MgZr3N4 in P63/mmc | DFT (r2SCAN) | shear modulus: 153 GPa | Young's modulus: 372 GPa